[HSE06] GaAl3As4 (No. 215): phonon thermal conductivity in the direction of highest conductivity at room temperature from HSE06 Boltzmann transport calculations = 48.89 W/(m K)
[HSE06] Mg2TaN3 (No. 36): phonon thermal conductivity in the direction of highest conductivity at room temperature from HSE06 Boltzmann transport calculations = 36.09 W/(m K)
[HSE06] Ag2GaAlSe2S2 (C2), temperature: 300: phonon thermal conductivity in the direction of highest conductivity at room temperature from HSE06 Boltzmann transport calculations = 1.13 W/(m K), HSE06-BTE average κ_lat at room temperature with no isotope scattering = 1.00 W/(m K), four-phonon scattering fraction for heat-carrying phonons at room temperature (BTE, HSE06) = 26.0 %, thermal-conductivity-weighted median phonon mean free path at room temperature from HSE06 BTE calculations = 25.2 nm, κL along a at room temperature (HSE06, BTE) = 1.02 W/(m K), lattice thermal conductivity along the b axis at room temperature from the Boltzmann transport equation with HSE06 = 0.91 W/(m K)
[HSE06] monoclinic InNbO4, temperature: 300: phonon thermal conductivity in the direction of highest conductivity at room temperature from HSE06 Boltzmann transport calculations = 11.73 W/(m K), HSE06-BTE average κ_lat at room temperature with no isotope scattering = 9.19 W/(m K), four-phonon scattering fraction for heat-carrying phonons at room temperature (BTE, HSE06) = 4.3 %, thermal-conductivity-weighted median phonon mean free path at room temperature from HSE06 BTE calculations = 35.2 nm, κL along a at room temperature (HSE06, BTE) = 9.51 W/(m K), lattice thermal conductivity along the b axis at room temperature from the Boltzmann transport equation with HSE06 = 6.38 W/(m K)
[HSE06] HoBiS3 (No. 62), temperature: 300: phonon thermal conductivity in the direction of highest conductivity at room temperature from HSE06 Boltzmann transport calculations = 2.71 W/(m K), HSE06-BTE average κ_lat at room temperature with no isotope scattering = 1.66 W/(m K), four-phonon scattering fraction for heat-carrying phonons at room temperature (BTE, HSE06) = 8.2 %, thermal-conductivity-weighted median phonon mean free path at room temperature from HSE06 BTE calculations = 11.3 nm, κL along a at room temperature (HSE06, BTE) = 0.92 W/(m K), lattice thermal conductivity along the b axis at room temperature from the Boltzmann transport equation with HSE06 = 2.71 W/(m K)
[HSE06] LuAlO3 perovskite: phonon thermal conductivity in the direction of highest conductivity at room temperature from HSE06 Boltzmann transport calculations = 11.00 W/(m K)
[HSE06] Ag2AlBS4 (No. 82): phonon thermal conductivity in the direction of highest conductivity at room temperature from HSE06 Boltzmann transport calculations = 1.47 W/(m K)
[HSE06] SrBi2O6 (No. 162): phonon thermal conductivity in the direction of highest conductivity at room temperature from HSE06 Boltzmann transport calculations = 7.70 W/(m K)
[HSE06] BaNb2O6 (No. 55): phonon thermal conductivity in the direction of highest conductivity at room temperature from HSE06 Boltzmann transport calculations = 6.33 W/(m K)
[HSE06] ZnInGaSe4 (I-4), temperature: 300: phonon thermal conductivity in the direction of highest conductivity at room temperature from HSE06 Boltzmann transport calculations = 7.00 W/(m K), HSE06-BTE average κ_lat at room temperature with no isotope scattering = 6.67 W/(m K), four-phonon scattering fraction for heat-carrying phonons at room temperature (BTE, HSE06) = 8.3 %, thermal-conductivity-weighted median phonon mean free path at room temperature from HSE06 BTE calculations = 99.5 nm, κL along a at room temperature (HSE06, BTE) = 6.29 W/(m K), lattice thermal conductivity along the b axis at room temperature from the Boltzmann transport equation with HSE06 = 6.29 W/(m K)
[HSE06] α-Ga2O3 (No. 167): phonon thermal conductivity in the direction of highest conductivity at room temperature from HSE06 Boltzmann transport calculations = 16.18 W/(m K)
[HSE06] AlSb (F-43m): phonon thermal conductivity in the direction of highest conductivity at room temperature from HSE06 Boltzmann transport calculations = 60.56 W/(m K), ratio of polycrystalline to single-crystal lattice thermal conductivity for 50 nm grains at room temperature in HSE06 = 19.2 %
[HSE06] antifluorite Li2O, temperature: 300: phonon thermal conductivity in the direction of highest conductivity at room temperature from HSE06 Boltzmann transport calculations = 20.72 W/(m K), HSE06-BTE average κ_lat at room temperature with no isotope scattering = 21.43 W/(m K), four-phonon scattering fraction for heat-carrying phonons at room temperature (BTE, HSE06) = 11.1 %, thermal-conductivity-weighted median phonon mean free path at room temperature from HSE06 BTE calculations = 10.4 nm, κL along a at room temperature (HSE06, BTE) = 20.72 W/(m K), lattice thermal conductivity along the b axis at room temperature from the Boltzmann transport equation with HSE06 = 20.72 W/(m K)
[HSE06] MgZn3Se4 (No. 121): phonon thermal conductivity in the direction of highest conductivity at room temperature from HSE06 Boltzmann transport calculations = 12.95 W/(m K)
[HSE06] T2-MgAl2C2 (No. 164), temperature: 300: phonon thermal conductivity in the direction of highest conductivity at room temperature from HSE06 Boltzmann transport calculations = 22.68 W/(m K), HSE06-BTE average κ_lat at room temperature with no isotope scattering = 20.64 W/(m K), four-phonon scattering fraction for heat-carrying phonons at room temperature (BTE, HSE06) = 7.6 %, thermal-conductivity-weighted median phonon mean free path at room temperature from HSE06 BTE calculations = 30.1 nm, κL along a at room temperature (HSE06, BTE) = 22.68 W/(m K), lattice thermal conductivity along the b axis at room temperature from the Boltzmann transport equation with HSE06 = 22.68 W/(m K)
[HSE06] MgZn2Te3 (No. 9), temperature: 300: phonon thermal conductivity in the direction of highest conductivity at room temperature from HSE06 Boltzmann transport calculations = 12.87 W/(m K), HSE06-BTE average κ_lat at room temperature with no isotope scattering = 12.44 W/(m K), four-phonon scattering fraction for heat-carrying phonons at room temperature (BTE, HSE06) = 19.4 %, thermal-conductivity-weighted median phonon mean free path at room temperature from HSE06 BTE calculations = 396.6 nm, κL along a at room temperature (HSE06, BTE) = 12.50 W/(m K), lattice thermal conductivity along the b axis at room temperature from the Boltzmann transport equation with HSE06 = 11.73 W/(m K)